{"formula": "Pb4Sn4Se3Te5", "sg": "Cm", "xc": "DFT-LDA", "calculated HOMO-LUMO gap [eV]": 0.082}
{"formula": "K2SiP2", "sg": "Ibam", "xc": "vdW-DF3-opt1", "formation energy from the elements [eV atom⁻¹]": -0.54}
{"formula": "BaSr2In3Sn3H3", "sg": "R3, #146", "xc": "GGA-PBEsol", "mh* (harmonic average over directions) [m_0]": 0.086, "energy relative to the composition-weighted average of BaInSnH and SrInSnH in their P3m1 forms [meV/atom]": 0.291}
{"formula": "Cs3KNa2P3H3", "sg": "R3, #146", "xc": "DFT-LDA", "remark": "doubtful: it includes the strain energy of another functional's geometry", "formation energy from the elements [eV atom⁻¹]": -0.39}
{"formula": "L12 TiPd3", "sg": "Pm-3m, #221", "case": "Co-on-Pd substitution (Co_{Pd}), 1/24 substitution", "xc": "OFR2", "remark": "doubtful", "DOS within ~0.4 eV of EF [states/eV per atom]": 0.332}
{"formula": "SnGe6STe6", "sg": "Cm", "case": "neutral Ge vacancy (site 3 of 6), 42-atom cell, from the pure elements", "xc": "MACE-MPA-0 (machine-learned potential)", "defect formation energy [eV]": 0.09}
{"formula": "intermetallic Ba5Al5Sn", "sg": "P-6m2, #187", "case": "Bi-on-Sn substitution (Bi_{Sn}), 1/4 substitution", "xc": "WC", "DOS within ~0.4 eV of EF [states/eV per atom]": 0.414}
{"formula": "intermetallic Ca2Pd5PtAl4", "sg": "Cmmm, #65", "xc": "HSEsol", "volume per atom [Å³/atom]": 17.3}
{"formula": "MgIrO4", "sg": "P21/c", "case": "(001) surface, 10.0 Å film", "xc": "r²SCAN", "vacuum work function [eV]": 5.88}
{"formula": "magnesium tin oxide (MgSn2O3)", "sg": "Pmm2, #25", "case": "ultrathin sheet, 2-layer stack", "xc": "HISS+SOC", "remark": "doubtful", "ionization energy [eV]": 3.75}
{"formula": "La6As2SbBi2P", "sg": "C2/m", "xc": "GGA-PBEsol", "volume per atom [Å³/atom]": 31.1}
{"formula": "rubidium sodium iridium bromide (Rb2NaIrBr6)", "sg": "P-3m1, #164", "xc": "GGA-PBEsol", "second-order elastic constant C13 [GPa]": 2.31, "second-order elastic constant C33 [GPa]": 16.01, "second-order elastic constant C44 [GPa]": 2.85, "isotropic Poisson ratio (VRH)": 0.258, "longitudinal sound speed in the polycrystalline material [km/s]": 1.926, "shear sound speed (polycrystalline) [km/s]": 1.100}
{"formula": "M-YTaO4", "case": "Sr-on-Ta substitution (Sr_{Ta}), 1/4 substitution", "xc": "GGA-PBEsol", "net magnetic moment of the simulation cell (spin only) [Bohr magnetons]": 3, "largest local spin magnetic moment μ_spin [Bohr magnetons]": 0.527}
{"formula": "calcium gold indium germanide (Ca3AuIn3Ge2)", "sg": "P31m, #157", "case": "neutral B at an interstitial site (B_{i}), 27-atom supercell", "xc": "r²SCAN", "DOS within ~0.4 eV of EF [states/eV per atom]": 0.290}
{"formula": "intermetallic AgCu19", "sg": "P-1, #2", "case": "neutral Cu vacancy (V_{Cu}) (site 9 of 10), 40-atom simulation cell, Ag-rich chemical potentials", "xc": "r2SCAN+SOC", "remark": "doubtful: it includes the strain energy of another functional's geometry", "defect formation energy [eV]": 1.20}
{"formula": "Zr5TiZn4", "sg": "P4/mmm", "case": "(110) surface, 9.2 Å film", "xc": "HSE", "calculated electronic band gap [eV]": 0.00}
{"formula": "intermetallic Hf2TaIr", "sg": "P4/mmm, #123", "xc": "HSE03", "DOS within ~0.4 eV of EF [states/eV per atom]": 0.693}
{"formula": "Cd5Se3Te2", "sg": "I-4m2", "case": "neutral Cd vacancy (site 1 of 3), 30-atom cell, from the pure elements", "xc": "r²SCAN", "remark": "doubtful: it includes the strain energy of another functional's geometry", "defect formation energy [eV]": 2.75}
{"formula": "calcium titanate-type MgAl2O4", "case": "Na-on-Al substitution (Na_{Al}), 25% Na doping", "xc": "GGA-PBEsol", "net magnetic moment of the simulation cell (spin only) [Bohr magnetons]": 2, "largest local spin magnetic moment μ_spin [Bohr magnetons]": 0.570}
{"formula": "sodium technetium iodide (Na2TcI6)", "sg": "R-3, #148", "case": "ultrathin sheet, 3-layer stack", "xc": "r²SCAN", "vacuum work function [eV]": 6.03}
{"formula": "FePt4Pd4", "sg": "I4/mmm", "case": "(110) surface, 17.4 Å film", "xc": "PET-OMat-S (machine-learned potential)", "E_surf [J m-2]": 1.62}
{"formula": "Ba2AgIn2", "sg": "C2/m", "case": "(010) surface, 7.8 Å film", "xc": "HSE", "calculated electronic band gap [eV]": 0.00}
{"formula": "potassium indium bromide (K3InBr4)", "sg": "I4/mmm, #139", "case": "neutral In vacancy (V_{In}), 32-atom supercell", "xc": "r2SCAN+D3(BJ)-ATM", "net magnetic moment of the simulation cell (spin only) [Bohr magnetons]": 1, "largest local spin magnetic moment μ_spin [Bohr magnetons]": 0.390}
{"formula": "intermetallic Mo6Cr7", "sg": "R-3m, #166", "xc": "GGA-PBEsol", "remark": "without LO-TO splitting", "maximum zone-center phonon frequency (no LO-TO splitting) [cm⁻¹]": 399}